First-principles data

According to r2SCAN + T-matrix and Boltzmann transport, Cd on In's site in bixbyite In2O3 (space group Ia-3) (C2-symmetric In site, charge -1, no free-carrier scattering, 1e20 defects/cm³) (remark: this method missed its lab check on dopants that give free carriers; the defect's scattering is probably a little low) has a reduction of the lattice thermal conductivity at 300 K of 3.8 % and an added thermal resistivity at 300 K of 3.0 m K/kW.
At the harmonic transition-state theory on rev-vdW-DF2 level, Hf(NH2)F2(a) → Hf(NH)F2(a) + H(a) on HfN(100)-Hf/N (remark: this method missed its lab check on barriers; the barrier may be too low, as DFT didn't follow the whole path) shows a log10 of the forward rate constant in s⁻¹ (200 °C) of 5.7, a log10 of the forward rate constant in s⁻¹ (300 °C) of 7.0, a log10 of the forward rate constant in s⁻¹ (400 °C) of 7.9 and a log10 of the backward rate constant in s⁻¹ (300 °C, per site at unit coverages) of 3.6.
At the LAK on r2SCAN geometries level, a Zn atom (bonded to 4 O; 3.34 Å from the defect) at an O vacancy holding one H (charge -1; as H on metal; the missing O was bonded to 1 Ga and 3 Zn; nearest metals Zn at 1.8 Å, Zn at 1.9 Å, Ga at 2.3 Å, Zn at 2.4 Å and Zn at 3.3 Å) in gallium zinc oxide (amorphous, 1 Ga per 2 Zn) (remark: such values missed their lab check; a learned potential made the glass; metals trap two of the electrons, and in HSE06 such forms are almost never as stable as charge +1; includes a lasting rearrangement of the glass) shows a quadrupole coupling C_Q of ⁶⁷Zn of -18.8 MHz.
At the HISS level, H_i near the interface between amorphous SiO2 and β-Ga2O3(-201) (5.2 Å into the β-Ga2O3 from interface 1, bonded to 1 O at charge +1, bonded to 1 Ga at charge -1, Fermi level at the VBM of β-Ga2O3, against H2 molecules) (remark: one site in one model; its depth differs with its charge; not checked against measurements) shows a formation energy (charge +1) of -3.91 eV.
At the HSE06 at r2SCAN's lattice level, the nitrogen–indium complex (N_O–In_Sn) in tetragonal rutile SnO2 (charge +3, C1 symmetry, local vibrational mode: the highest of 2 found about its light atoms) (remark: its lab check passed, but had no case like this) shows a harmonic wavenumber of 1165 cm-1.
At the HSE06 ΔSCF on r2SCAN geometries level, an O atom (neighbours Zn at 1.98 Å (which has 4 O), Zn at 2.04 Å (4 O), In at 2.18 Å (5 O), In at 2.26 Å (5 O); 2.41 Å from the defect) at an O vacancy (charge +2; the missing O was bonded to 2 In and 1 Zn; nearest metals Zn at 2.2 Å, In at 2.6 Å, In at 2.6 Å, Zn at 2.9 Å and In at 3.1 Å) in amorphous oxide with a metal composition of In:Ga:Zn = 3:1:2 (remark: not checked against measurements; a learned potential made the glass; without the cell's charged background, about 0.2 eV higher per unit of positive charge) shows a core-level O 1s binding-energy shift (relative to its element's mean in the defect-free film) of 0.79 eV.
According to rev-vdW-DF2//r2SCAN+rVV10, the removal of one surface atom as InF(g) on InP (110) surface, bare before adsorption, with 16.3 × 10¹⁴ F atoms/cm² adsorbed (simulation cell with a 1.47 nm² cross-section parallel to the surface) (remark: not checked against measurements; a rebuilt layer, which a real surface needn't reach; an upper bound) has a removal energy (at the easiest site found, with any ligands taken from the surface) of 3.63 eV.
According to r2SCAN, a vacant germanium site (Va_Ge) in alpha-quartz GeO2 (space group P3_121, No. 152) (total magnetic moment 0 μB for q = -2 and 1 μB for q = -3, metastable configuration at q = -2) (remark: one charge is never the lowest (negative U); an unsure charge correction; this method missed its lab check) has a transition level above valence band (-2/-3) of 3.80 eV and a transition level below conduction band (-2/-3) of 0.42 eV.
At the B3LYP-D4/C-PCM level, the second transition state in the aqueous cleavage of the Ge-O bond of Ge(GeH3)2(OH)-OGeH3 (a cluster model of germanium's native oxide) by H3PO4 (3 further explicit waters, etchant at 1 mol/L, associative path; at this point: H transfer) shows a Ge-O distance (bond to the leaving group) of 1.873 Å and a magnitude of the imaginary frequency of 482 cm-1.
At the HSE06-D3(BJ)//r2SCAN+rVV10 level, the reaction O-H* + SiH4 → O-SiH3* + H2 (first ligand exchange) on hydroxylated monoclinic HfO2(-111) surface bearing 2.3 terminal OH and 2.3 bridging OH per nm² (calculated in a cell of 1.31 square nanometers) shows a calculated gap of the thin slab with its surface states (before the step) of 5.93 eV, a highest occupied level of the slab (before the step, relative to vacuum) of -7.75 eV, a lowest unoccupied level of the slab (before the step, relative to vacuum) of -1.82 eV, a calculated gap of the thin slab with its surface states (after the step, with any gaseous product gone) of 5.91 eV, a highest occupied level of the slab (after the step, with any gaseous product gone, relative to vacuum) of -7.84 eV and a lowest unoccupied level of the slab (after the step, with any gaseous product gone, relative to vacuum) of -1.93 eV.
According to r2SCAN+rVV10, Cl-terminated Ge(100)-(2×1), one Cl per dimer atom, after substituting F for 6.3 Cl per nm² (simulation cell with a 1.28 nm² cross-section parallel to the surface) (remark: this method missed its lab check on level shifts) has a shift of the vacuum level from the unmodified surface (against the potential deep in the slab) of 0.82 eV.
According to PBEsol on HSE06 geometries, Cr on C's site in C (space group Fd-3m) (charge 0, spin 1, about Td symmetry) has a net spin on all the C atoms of 0.20 electrons and a net spin on all the Cr atoms of 1.80 electrons.
At the LC-ωPBE-D3(BJ)/SMD//B3LYP-D4 level, the aqueous reaction H3PO4 + Sn(OH)(CH3)2(OSn(OH)2(CH3)) → Sn(OH)(CH3)2(OP(O)(OH)2) + Sn(OH)3(CH3) (undissociated molecules at 1 mol/L in pure water, no explicit solvent) (remark: checked against only a few measurements) shows a Gibbs energy of reaction at 25 °C of -47.0 kJ/mol.
According to r2SCAN ΔSCF on r2SCAN+rVV10 geometries, an O atom (bonded to C and Hf; accepting an H bond from N; one of 4 alike) of intact adsorbed Hf(OMe)4 on (111) face of TiN with NH filling all positions of the missing next nitrogen layer (adsorbed at a surface density of 1.08 × 10¹⁴ per cm²) (remark: not checked against measurements; an idealized termination) has an initial-state part of the O 1s shift (relative to O bonded to C and Hf in gaseous Hf(OMe)4, after adding the adsorbate-free surface's work function) of -2.11 eV.
At the r2SCAN on HSE06 geometries level, the silicon–bismuth complex (Si_i–Bi_Si) in diamond cubic Si (space group Fd-3m, No. 227) (charge 0, spin 1/2, about Cs symmetry, nucleus: Bi with 5 Si at 2.53 to 3.06 Å, part of the defect and with the most spin) (remark: the isotropic part lacks core polarization) shows an isotropic ²⁰⁹Bi hyperfine coupling a of -1043 MHz and an axial ²⁰⁹Bi hyperfine coupling b (A∥ = a + 2b) of 440 MHz.
According to r2SCAN ΔSCF on r2SCAN+rVV10 geometries, an As atom (bonded to 3 H, and to Zr of the surface) of intact adsorbed AsH3 on bare, unpassivated (-111) surface of the monoclinic polymorph of ZrO2 (adsorbed at a surface density of 0.75 × 10¹⁴ per cm²) (remark: not checked against measurements) has a core-level As 3d5/2 binding-energy shift (relative to As bonded to 3 H in gaseous AsH3) of -0.54 eV, an initial-state part of the As 3d5/2 shift (relative to As bonded to 3 H in gaseous AsH3) of 0.95 eV and a final-state (screening) part of the As 3d5/2 shift (relative to As bonded to 3 H in gaseous AsH3) of -1.49 eV.
According to r2SCAN on HSE06 geometries, fluorine in an interstitial position complexed with vanadium on the silicon site in 4H-SiC (4H polytype, charge -2, spin 1, on the hexagonal site of Si, about Cs symmetry, nucleus: Si with 1 F at 1.86 Å and 4 C at 1.88 to 1.95 Å, 3.08 Å from the atom with the most spin, mean of 2 alike) (remark: the isotropic part lacks core polarization) has an isotropic ²⁹Si hyperfine coupling a of -20.0 MHz and an axial ²⁹Si hyperfine coupling b (A∥ = a + 2b) of -1.14 MHz.
According to rev-vdW-DF2, a bilayer of PtSSe (Se-Pt-S from the bottom) on GaS sliding from AbbA BaC to AbbA CbA stacking (sites labeled bottom to top, uppercase for anions and lowercase for cations, strained to the same lattice parameter) (remark: not checked against measurements; sensitive to the choice of valence shells) has an interlayer binding energy (in AbbA BaC stacking) of 16.41 meV/Å², a sliding barrier (out of AbbA BaC stacking) of 14.07 meV per unit cell, a sliding barrier per area (out of AbbA BaC stacking) of 1.244 meV/Å², a sliding barrier (out of AbbA CbA stacking) of 13.66 meV per unit cell and a peak interlayer shear stress (out of AbbA BaC stacking) of 284 MPa.
According to r2SCAN+rVV10 on rescaled r2SCAN geometries, the V_Ir–He complex in IrO2 (space group P4_2/mnm, No. 136) (remark: not checked against measurements) has a log10 of the vacancies per host atom needed to trap half of the He (100 °C) of -13.7, a log10 of the vacancies per host atom needed to trap half of the He (400 °C) of -7.7 and a log10 of the vacancies per host atom needed to trap half of the He (800 °C) of -4.8.
According to r2SCAN with semicore states, a Ga atom (bonded to 5 O at 1.86 to 2.16 Å) in amorphous oxide with a metal composition of In:Ga:Zn = 3:2:1 (quenched structure 8, no defects) (remark: such values missed their lab check; a learned potential made the glass) has a quadrupole coupling C_Q of ⁷¹Ga of -19.3 MHz.
According to r2SCAN with HSE06 band edges, bromine on the nitrogen site (Br_N) in ordered Ga0.125Al0.875N (space group Cm, No. 8) (chemically ordered alloy, 4b position with a first shell of 3 Al and 1 Ga at a mean radius of 1.90 Å, growth most favourable to this defect, μ − μ_element = -1.31 eV for Br and -1.3 eV for N) (remark: not converged with the cell's size; not checked against measurements) has a formation energy with Fermi level at valence band top (charge +1) of 3.98 eV, a formation energy with Fermi level at valence band top (charge -1) of 13.98 eV and a formation energy with Fermi level at valence band top (charge -2) of 19.53 eV.
At the ωB97M-V/SMD//B3LYP-D4 level, the second intermediate in the aqueous cleavage of the Si-N bond of Si(NH2)2(OH)-NH2 (a cluster model of silicon nitride) by H2F3⁻ (3 further explicit waters, etchant at 1 mol/L, associative path; at this point: adduct) shows a Si-N Wiberg bond order (bond to the leaving group) of 0.42, an intrinsic atomic orbital charge on the central Si of 1.81 e, an intrinsic atomic orbital charge on the leaving N of -0.78 e and a Si-F Wiberg bond order (new bond) of 0.48.
At the LDA level, rock-salt MgO with 2 Hf for Mg and 2 Mg vacancies per 16 formula units (stress-free C2/m structure, most stable ordering found, pseudocubic frame with a ≤ b ≤ c) (remark: the same calculation in r2SCAN+rVV10 missed its lab check) shows a soft-mode frequency along a of 383 cm-1, a soft-mode frequency along b of 239 cm-1, a soft-mode frequency along c of 239 cm-1, a soft-mode share of the ionic permittivity along a of 0.22, a soft-mode share of the ionic permittivity along b of 0.19 and a soft-mode share of the ionic permittivity along c of 0.19.
At the transition-state theory with Eckart tunneling on ωB97M-V//ωB97X-D3(BJ) level, the gas-phase ligand exchange Cu(acac)2 + Al(CH3)3 → Cu(acac)(CH3) + Al(acac)(CH3)2 (acac: acetylacetonate) (remark: not checked against measurements; overstated, as the saddle lies below the reactants) shows a log10 of the reaction probability per collision (100 °C, high-pressure limit) of -6.0, a log10 of the reaction probability per collision (200 °C, high-pressure limit) of -6.1, a log10 of the reaction probability per collision (300 °C, high-pressure limit) of -6.1 and a log10 of the reaction probability per collision (400 °C, high-pressure limit) of -6.1.
According to HSE06-D3(BJ)//r2SCAN+rVV10, the etch step (*N)2Si(OH)2 + H2O(g) + H2O(g) → (*N)Si(OH)3 + *NH + H2O(g) (H2O breaking the Si-N back bond, with a second H2O as the proton's relay; once the site has reacted with 1 H2O) on β-phase Si3N4 (10-10) surface functionalized with NH2 at 4.5 groups/nm² and NH at 4.5 groups/nm² (computational cell spanning 1.32 nm² in the surface plane) has a lowest unoccupied level of the slab (after the step, with any gaseous product gone, relative to vacuum) of -0.88 eV.
At the r2SCAN on r2SCAN+rVV10 geometries level, a surface W atom (bonded to 10 W, and to N of the adsorbate; 0.1 Å above the adsorbate-free surface's top heavy atom) beside intact adsorbed NEt3 on clean (110) surface of tungsten (adsorbed at a surface density of 0.88 × 10¹⁴ per cm²) shows a Bader charge of W (ground state) of 0.19 e and a Bader charge of W (with the core hole, counting its charge) of -0.39 e.
According to optB86b-vdW on r2SCAN geometries, gallium diffusion by exchange with a vacancy in HfC (space group Fm-3m, No. 225) (substitutional on the Hf site, paired with V_Hf) (remark: not checked against measurements; a lower resting form isn't counted; a lower path may be missing; activation energies built on it missed their lab check) has a migration barrier (in all three dimensions) of 4.47 eV and a top of the highest hop in which the guest moves (above the lowest guest-vacancy pair) of 2.13 eV.
According to PBEsol ΔSCF on HSE06 geometries, an N atom (bonded to 1 H at 1.01 Å and 2 Si at 1.70 to 1.74 Å; 5.1 Å from the defect's centre; 2.9 Å into the amorphous Si3N4 from the other interface) at an N vacancy (charge -3; 5.8 Å into the amorphous Si3N4 from the interface) in a stack of SiO2/Si3N4 interface (remark: atoms' shifts narrowly missed their lab check; one small model of the interface; atoms move off their sites; a lower structure may be missing) has a core-level N 1s binding-energy shift (relative to the same atom without the defect) of -0.65 eV, an initial-state part of the N 1s shift (relative to the same atom without the defect) of -0.58 eV and a final-state (screening) part of the N 1s shift (relative to the same atom without the defect) of -0.07 eV.
According to HSE06 on r2SCAN geometries, an O atom (bonded to 3 Ga; 3.21 Å from the defect) at an O vacancy (charge 0; the missing O was bonded to 1 In, 2 Ga and 1 Zn; nearest metals Ga at 1.5 Å, Zn at 1.7 Å, Ga at 2.3 Å, In at 2.3 Å and Ga at 3.5 Å) in amorphous In-Ga-Zn oxide (In:Ga:Zn = 1:4:1) (remark: such values missed their lab check; a learned potential made the glass) has a quadrupole coupling C_Q of ¹⁷O of 6.37 MHz.
At the rev-vdW-DF2 level, an adlayer of acac on Al/Cu-terminated η2-CuAl(001) (axes b < c < a) (1.48 nm² cell, acac: acetylacetonate) (remark: may be far too high, as forms that rebuild the surface were set aside) shows a work function (4.7 per nm²) of 2.98 eV and a mean Bader charge per adsorbate (4.7 per nm²) of -1.17 e.
At the G0W0@ωB97X-D3(BJ)//ωB97X-D3(BJ) level, gaseous Mo(cod)(CO)2 (name: dicarbonyl(1,5-cyclooctadiene)molybdenum) (remark: not checked against measurements) shows a binding energy of occupied level 7 (counted from the highest, with levels of like energy grouped) of 11.8 eV, a binding energy of occupied level 8 (counted from the highest, with levels of like energy grouped) of 12.2 eV, a binding energy of occupied level 9 (counted from the highest, with levels of like energy grouped) of 12.7 eV, a binding energy of occupied level 10 (counted from the highest, with levels of like energy grouped) of 12.9 eV, a binding energy of occupied level 11 (counted from the highest, with levels of like energy grouped) of 13.4 eV and a binding energy of occupied level 12 (counted from the highest, with levels of like energy grouped) of 14.0 eV.
At the r2SCAN+rVV10 level, the band of the C-H stretch of CH bonded to two C, Ir and Pt (2 modes per cell) at the reacting site after the step Pt(MeCp)Me3 → C9H15Pt* + H* (Pt(MeCp)Me3 dissociates at a C-H bond of the ring's methyl) on clean (111) surface of iridium (cell covering 1.0 square nanometres) (remark: the product may have lower forms) shows a mean length of the stretching bonds of 1.086 Å and a Cartesian force constant between the bond's two atoms (along the bond) of 32.4 eV/Å².